the reaction Mo(CH2CHCH2)Cp(CO)2* → MoCp(CO)2* + CH2CHCH2* on Mo(110) precovered with 11.4 H per nm² (A = 1.75 nm²) was studied in harmonic transition-state theory on optB88-vdW//rev-vdW-DF2 (remark: the same calculation in rev-vdW-DF2 missed its lab check on clean surfaces' barriers; the path may rise further; only an estimate, as no saddle converged; may be too fast, as any rise to the separated fragments isn't counted), where its log10 of the reaction probability per collision from the gas (300 °C, if the layer doesn't block it) equals 0.0. the gas-phase ion-pair formation e⁻ + P(NH2)3 → P(NH2)2⁺ + NH2⁻ + e⁻ was studied in B2GP-PLYP-D3(BJ)//ωB97X-D3(BJ) (remark: not checked against measurements), where its thermochemical threshold energy at 0 K equals 8.78 eV. Within CCSD(T)//ωB97X-D3(BJ), the gas-phase ion-pair formation e⁻ + ReO2(OMe) → ReO2⁻ + OCH3⁺ (rearranged) + e⁻ (remark: not checked against measurements; some of this molecule's thresholds have a large triples correction) is found to have a thermochemical threshold energy at 0 K of 9.56 eV. An O atom (bonded to 3 In and 1 Zn; to 4 In without the defect; 3.74 Å from the defect) at interstitial H (charge -1; as a hydroxyl; nearest metals In at 2.6 Å, In at 2.7 Å, In at 2.7 Å, Zn at 2.9 Å and Zn at 3.1 Å) in amorphous In-Zn oxide (In:Zn = 1:1) was studied in LAK on r2SCAN geometries (remark: such values missed their lab check; a learned potential made the glass; metals trap two of the electrons, and in HSE06 such forms are almost never as stable as charge +1; includes a lasting rearrangement of the glass), where its quadrupole coupling C_Q of ¹⁷O equals 2.78 MHz. the fragmentation of surface-bound CHCC into CH and C2 adsorbates on Si-terminated CoSi$_{2}$(111) after preadsorption of 8.1 × 10¹⁴ O atoms/cm² (A = 1.12 nm²) was studied in r2SCAN+rVV10//rev-vdW-DF2 (remark: the same calculation in rev-vdW-DF2 missed its lab check on clean surfaces' barriers; the surface itself rearranges; the layer rearranges into a lower form than its reference; an adsorbed state may be short-lived; the layer has a lower arrangement that the search missed; the barrier may be too high, as the path starts above the reactants' lowest state; counts from the reactant's rearranged layer; the top may be too high, as its layer is in a higher form than the reactant's; the search may have missed a lower arrangement of the layer; may include a further rebuilding of the surface), where its activation barrier from the adsorbed reactant equals 2.13 eV and its reverse activation barrier from the separately adsorbed products equals 0.46 eV. monoclinic HfO$_{2}$ (P21/c) (-2% biaxial strain relative to the polar phase's (011) plane, lowest-energy orientation for this phase) was studied in r2SCAN+rVV10 (remark: not checked against measurements), where its energy relative to the polar Pca21 film equals -39.9 meV per formula unit. An O atom (bonded to 3 In; 3.70 Å from the defect) at interstitial H (charge -1; as a hydroxyl; nearest metals Zn at 2.6 Å, In at 2.7 Å, In at 2.7 Å, Zn at 2.9 Å and In at 2.9 Å) in a-In–Ga–Zn–O with cation ratio In:Ga:Zn = 2:1:2 was studied in LAK on r2SCAN geometries (remark: such values missed their lab check; a learned potential made the glass; it may ionize in a larger cell; metals trap two of the electrons, and in HSE06 such forms are almost never as stable as charge +1), where its quadrupole coupling C_Q of ¹⁷O equals 4.39 MHz. Within ωB97X-D3(BJ), gaseous AlMeEt (name: ethyl(methyl)aluminium) is found to have a zero-point energy of 2.707 eV. Within r2SCAN+rVV10, the etch step (*Si)2(*SiH)SiH + HF(g) + NH3(g) → (*Si)2(*SiH)SiF + H2(g) + NH3(g) (HF replacing H, with NH3 as the proton's relay) on silicon (100)-(2×1) with a single hydrogen on each dimer atom (cell area 1.18 nm²) is found to have a length of the new Si-F bond in the product of 1.61 Å. *CHCHCH + *O → *CHCHC + *OH on Rh(211) was studied in harmonic transition-state theory on optB88-vdW//rev-vdW-DF2 (remark: the same calculation in rev-vdW-DF2 missed its lab check on barriers), where its log10 of the forward rate constant in s⁻¹ (200 °C, per site at unit coverages) equals 2.3, its log10 of the forward rate constant in s⁻¹ (300 °C, per site at unit coverages) equals 4.2, its log10 of the forward rate constant in s⁻¹ (400 °C, per site at unit coverages) equals 5.5 and its log10 of the backward rate constant in s⁻¹ (300 °C, per site at unit coverages) equals -1.3. Within r2SCAN+rVV10, TiO$_{2}$:Ge (rutile, 1 Ge_Ti in 8 f.u.) (P1 film, (101) orientation, epitaxially clamped to MoO$_{2}$, axes of the rutile aristotype) (remark: not checked against measurements) is found to have a lattice constant a of 4.630 Å, a lattice constant b of 4.848 Å, a lattice constant c of 2.912 Å, a volume per formula unit of 32.65 Å³ and a largest deviation of a cell angle from 90° of 2.8 degrees. One Ar atom in bond-switch-generated a-SiO$_{2}$ of normal density (at the bottleneck of one simulation cell, within a ring of 7 Si and 7 O, centered 2.33 Å from the nearest atom of the unperturbed glass, shortest contact Ar···O 2.62 Å) was studied in r2SCAN+rVV10 (remark: this method missed its lab check on average over such films; the glass is a bond-switching model), where its barrier to permeation (highest point of the easiest path through the glass, relative to the free gas) equals 0.93 eV, its barrier to diffusion (highest point of the easiest path through the glass, relative to the lowest site) equals 1.10 eV and its zero-point correction to the barrier to permeation equals 0.03 eV.